DFT results

[HSE06 on r2SCAN+rVV10 geometries] V-doped 2H-MoS₂ (P63/mmc, 12.5% of Mo sites substituted, 2.3×10²¹ cm⁻³), bulk layered crystal, periodic array of neutral dopants, at the undoped r2SCAN+rVV10 lattice, no spin-orbit coupling (remark: not checked against measurements): Fermi level below the valence band edge (undoped host with as many holes in jellium) = 0.745 eV
[DFT (r2SCAN)] Si₃Ge (P-4m2) doped with aluminum to 7.5×10²⁰ cm⁻³ (6.25% of the germanium sites), ordered alloy, periodic array of neutral dopants, at the undoped r2SCAN lattice, no spin-orbit coupling (remark: not checked against measurements): Fermi level below the valence band edge (undoped host with as many holes in rigid bands) = 0.285 eV, density of states at the Fermi level (undoped host with as many holes in rigid bands) = 4.4e+21 per eV per cm³
[HSE06 on r2SCAN geometries] Ga-doped SiGe (F-43m, 7.3×10²⁰ cm⁻³, 3.12% of Si sites substituted), ordered alloy, periodic array of neutral dopants, at the undoped r2SCAN lattice, no spin-orbit coupling (remark: not checked against measurements): Fermi level below the valence band edge = 0.287 eV, Fermi level below the conduction band edge = 1.297 eV
[HSE06 on r2SCAN geometries] heavily Al-doped 4H-SiC (P6_3mc) with 2.78% substitution on the Si sublattice (1.3×10²¹ cm⁻³), periodic array of neutral dopants, site beside 4 C (hexagonal), at the undoped r2SCAN lattice, site symmetry 3m, no spin-orbit coupling (remark: not checked against measurements; another form is close in energy, and other methods may prefer it): Fermi level below the valence band edge (undoped host with as many holes in jellium) = 0.228 eV
[DFT (r2SCAN)] InP (F-43m) with a substitutional magnesium concentration of 1.2×10²¹ cm⁻³ (6.25% of the indium sublattice), periodic array of neutral dopants, at the undoped r2SCAN+rVV10 lattice, no spin-orbit coupling (remark: not checked against measurements): Fermi level below the valence band edge (undoped host with as many holes in jellium) = 0.271 eV
[TASK on r2SCAN geometries] In-doped SiGe (F-43m, 7.3×10²⁰ cm⁻³, 3.12% of Ge sites substituted), ordered alloy, periodic array of neutral dopants, at the undoped r2SCAN lattice, no spin-orbit coupling (remark: not checked against measurements): Fermi level below the valence band edge (undoped host with as many holes in jellium) = 0.329 eV
[TASK on r2SCAN+rVV10 geometries] Ta-doped 2H-WS₂ (P63/mmc, 12.5% of W sites substituted, 2.3×10²¹ cm⁻³), bulk layered crystal, periodic array of neutral dopants, at the undoped r2SCAN+rVV10 lattice, no spin-orbit coupling (remark: not checked against measurements): Fermi level below the valence band edge (undoped host with as many holes in rigid bands) = 0.754 eV, density of states at the Fermi level (undoped host with as many holes in rigid bands) = 9.5e+21 per eV per cm³
[LAK on r2SCAN geometries] Cd-doped InP (F-43m, 6.1×10²⁰ cm⁻³, 3.12% of In sites substituted), periodic array of neutral dopants, at the undoped r2SCAN+rVV10 lattice, no spin-orbit coupling (remark: not checked against measurements): Fermi level below the valence band edge (undoped host with as many holes in rigid bands) = 0.166 eV, density of states at the Fermi level (undoped host with as many holes in rigid bands) = 5.7e+21 per eV per cm³
[HSE06 on r2SCAN geometries] Ga-doped Si (Fd-3m, 9.2×10²⁰ cm⁻³, 1.85 at.% substitutional Ga), periodic array of neutral dopants, at the undoped r2SCAN lattice, no spin-orbit coupling (remark: not checked against measurements): Fermi level below the valence band edge = 0.297 eV, Fermi level below the conduction band edge = 1.300 eV
[HSE06 on r2SCAN geometries] SiGe (F-43m) with Ga on 3.7% of the Ge sites (8.7×10²⁰ cm⁻³), ordered alloy, periodic array of neutral dopants, at the undoped r2SCAN lattice, no spin-orbit coupling (remark: not checked against measurements): Fermi level below the valence band edge (undoped host with as many holes in rigid bands) = 0.323 eV, density of states at the Fermi level (undoped host with as many holes in rigid bands) = 4.3e+21 per eV per cm³
[TASK on r2SCAN geometries] InAs (F-43m) with a substitutional magnesium concentration of 1.1×10²¹ cm⁻³ (6.25% of the indium sublattice), periodic array of neutral dopants, at the undoped r2SCAN+rVV10 lattice, no spin-orbit coupling (remark: not checked against measurements): Fermi level below the valence band edge (undoped host with as many holes in jellium) = 0.290 eV
[DFT (r2SCAN)] 3C polytype of SiC (F-43m) with gallium substituting for 3.12% of the silicon at a dopant density of 1.5×10²¹ cm⁻³, periodic array of neutral dopants, at the undoped r2SCAN lattice, no spin-orbit coupling (remark: not checked against measurements): Fermi level below the valence band edge (undoped host with as many holes in jellium) = 0.158 eV
[TASK on r2SCAN geometries] InAs (F-43m) with a substitutional silicon concentration of 1.1×10²¹ cm⁻³ (6.25% of the arsenic sublattice), periodic array of neutral dopants, at the undoped r2SCAN+rVV10 lattice, no spin-orbit coupling (remark: not checked against measurements): Fermi level below the valence band edge (undoped host with as many holes in jellium) = 0.290 eV
[TASK on r2SCAN+rVV10 geometries] hexagonal 2H-WS₂ (P63/mmc) with S sites 2.08% occupied by P (7.7×10²⁰ dopants/cm³), bulk layered crystal, periodic array of neutral dopants, at the undoped r2SCAN+rVV10 lattice, no spin-orbit coupling (remark: not checked against measurements): Fermi level below the valence band edge (undoped host with as many holes in rigid bands) = 0.441 eV, density of states at the Fermi level (undoped host with as many holes in rigid bands) = 3e+21 per eV per cm³
[TASK on r2SCAN geometries] Si (Fd-3m) with Tl on 3.12% of the Si sites (1.5×10²¹ cm⁻³), periodic array of neutral dopants, at the undoped r2SCAN lattice, no spin-orbit coupling (remark: not checked against measurements): Fermi level below the valence band edge (undoped host with as many holes in rigid bands) = 0.445 eV, density of states at the Fermi level (undoped host with as many holes in rigid bands) = 5.7e+21 per eV per cm³
[HSE06 on r2SCAN geometries] Tl-doped Ge (Fd-3m, 6.8×10²⁰ cm⁻³, 1.56 at.% substitutional Tl), periodic array of neutral dopants, at the undoped r2SCAN lattice, no spin-orbit coupling, conduction band edge taken at L (remark: not checked against measurements): Fermi level below the valence band edge (undoped host with as many holes in jellium) = 0.326 eV
[DFT (r2SCAN)] B-doped SiGe (F-43m, 3.7×10²⁰ cm⁻³, 1.56% of Si sites substituted), ordered alloy, periodic array of neutral dopants, at the undoped r2SCAN lattice, no spin-orbit coupling (remark: not checked against measurements): Fermi level below the valence band edge = 0.190 eV, Fermi level below the conduction band edge = 0.953 eV
[HSE06 on r2SCAN geometries] Si₃Ge (P-4m2) doped with boron to 7.5×10²⁰ cm⁻³ (6.25% of the germanium sites), ordered alloy, periodic array of neutral dopants, at the undoped r2SCAN lattice, no spin-orbit coupling (remark: not checked against measurements): Fermi level below the valence band edge = 0.287 eV, Fermi level below the conduction band edge = 1.166 eV
[DFT (r2SCAN)] Zn-doped InAs (F-43m, 5.6×10²⁰ cm⁻³, 3.12% of In sites substituted), periodic array of neutral dopants, at the undoped r2SCAN+rVV10 lattice, no spin-orbit coupling (remark: not checked against measurements): Fermi level below the valence band edge (undoped host with as many holes in rigid bands) = 0.182 eV, density of states at the Fermi level (undoped host with as many holes in rigid bands) = 4.7e+21 per eV per cm³
[HSE06 on r2SCAN geometries] Cd-doped InAs (F-43m, 5.6×10²⁰ cm⁻³, 3.12% of In sites substituted), periodic array of neutral dopants, at the undoped r2SCAN+rVV10 lattice, no spin-orbit coupling (remark: not checked against measurements): Fermi level below the valence band edge (undoped host with as many holes in rigid bands) = 0.190 eV, density of states at the Fermi level (undoped host with as many holes in rigid bands) = 4.5e+21 per eV per cm³
[HSE06 on r2SCAN geometries] Si₃Ge:In (P-4m2, 4.17% of Si sites, [In] = 1.5×10²¹ cm⁻³), ordered alloy, periodic array of neutral dopants, site beside 2 Si and 2 Ge, at the undoped r2SCAN lattice, site symmetry mm2, no spin-orbit coupling (remark: not checked against measurements; another form is close in energy, and other methods may prefer it): Fermi level below the valence band edge = 0.372 eV, Fermi level below the conduction band edge = 1.045 eV
[HSE06 on r2SCAN geometries] Tl-doped Si (Fd-3m, 7.7×10²⁰ cm⁻³, 1.56 at.% substitutional Tl), periodic array of neutral dopants, at the undoped r2SCAN lattice, no spin-orbit coupling (remark: not checked against measurements): Fermi level below the valence band edge = 0.226 eV, Fermi level below the conduction band edge = 1.147 eV
[HSE06 on r2SCAN geometries] SiGe (F-43m) with a substitutional gallium concentration of 1.5×10²¹ cm⁻³ (6.25% of the silicon sublattice), ordered alloy, periodic array of neutral dopants, at the undoped r2SCAN lattice, no spin-orbit coupling (remark: not checked against measurements): Fermi level below the valence band edge (undoped host with as many holes in rigid bands) = 0.446 eV, density of states at the Fermi level (undoped host with as many holes in rigid bands) = 5.4e+21 per eV per cm³
[DFT (r2SCAN)] InAs (F-43m) with Mg on 3.12% of the In sites (5.6×10²⁰ cm⁻³), periodic array of neutral dopants, at the undoped r2SCAN+rVV10 lattice, no spin-orbit coupling (remark: not checked against measurements): Fermi level below the valence band edge (undoped host with as many holes in rigid bands) = 0.182 eV, density of states at the Fermi level (undoped host with as many holes in rigid bands) = 4.7e+21 per eV per cm³
[LAK on r2SCAN geometries] Si-doped InAs (F-43m, 6.6×10²⁰ cm⁻³, 3.7% of As sites substituted), periodic array of neutral dopants, at the undoped r2SCAN+rVV10 lattice, no spin-orbit coupling (remark: not checked against measurements): Fermi level below the valence band edge (undoped host with as many holes in jellium) = 0.195 eV
[TASK on r2SCAN geometries] Zn-doped GaAs (F-43m, 8.1×10²⁰ cm⁻³, 3.7% of Ga sites substituted), periodic array of neutral dopants, at the undoped r2SCAN lattice, no spin-orbit coupling (remark: not checked against measurements): Fermi level below the valence band edge (undoped host with as many holes in jellium) = 0.263 eV
[TASK on r2SCAN geometries] heavily B-doped 4H-SiC (P6_3mc) with 2.08% substitution on the C sublattice (1.0×10²¹ cm⁻³), periodic array of neutral dopants, site beside 4 Si (quasi-cubic), at the undoped r2SCAN lattice, site symmetry 3m, no spin-orbit coupling (remark: not checked against measurements; another form is close in energy, and other methods may prefer it): Fermi level below the valence band edge (undoped host with as many holes in jellium) = 0.167 eV
[r2SCAN on r2SCAN+rVV10 geometries] 2H-MoSe2 (P63/mmc) with Nb on 3.12% of the Mo sites (5.0×10²⁰ cm⁻³), bulk layered crystal, periodic array of neutral dopants, at the undoped r2SCAN+rVV10 lattice, no spin-orbit coupling (remark: not checked against measurements; the sampled k-points may miss some valleys): Fermi level below the valence band edge (undoped host with as many holes in jellium) = 0.239 eV
[DFT (r2SCAN)] 4H-SiC:Al (P63mc, 0.781% of Si sites, [Al] = 3.8×10²⁰ cm⁻³), periodic array of neutral dopants, site beside 4 C (hexagonal), at the undoped r2SCAN lattice, site symmetry 3m, no spin-orbit coupling (remark: not checked against measurements; another form is close in energy, and other methods may prefer it): Fermi level below the valence band edge = 0.072 eV, Fermi level below the conduction band edge = 2.636 eV
[HSE06 on r2SCAN geometries] InAs (F-43m) with Cd on 3.7% of the In sites (6.6×10²⁰ cm⁻³), periodic array of neutral dopants, at the undoped r2SCAN+rVV10 lattice, no spin-orbit coupling (remark: not checked against measurements): Fermi level below the valence band edge (undoped host with as many holes in rigid bands) = 0.212 eV, density of states at the Fermi level (undoped host with as many holes in rigid bands) = 4.8e+21 per eV per cm³
[HSE06 on r2SCAN+rVV10 geometries] 2H-MoTe2 (P63/mmc) with Ta on 12.5% of the Mo sites (1.6×10²¹ cm⁻³), bulk layered crystal, periodic array of neutral dopants, at the undoped r2SCAN+rVV10 lattice, no spin-orbit coupling (remark: not checked against measurements; the sampled k-points may miss some valleys): Fermi level below the valence band edge (undoped host with as many holes in jellium) = 0.252 eV
[TASK on r2SCAN geometries] heavily B-doped 4H-SiC (P6_3mc) with 6.25% substitution on the Si sublattice (3.0×10²¹ cm⁻³), periodic array of neutral dopants, site beside 4 C (hexagonal), at the undoped r2SCAN lattice, site symmetry 3m, no spin-orbit coupling (remark: not checked against measurements; another form is close in energy, and other methods may prefer it): Fermi level below the valence band edge (undoped host with as many holes in jellium) = 0.345 eV